Computed values

DD-PBE0 predicts that interstitial H in amorphous In-Ga-Zn oxide (In:Ga:Zn = 2:1:2) (mean over sites) (remark: a learned potential made the glass; not checked against measurements) has a transition level below conduction band (+1/-1, counting only the hydride at -1) of -0.70 eV.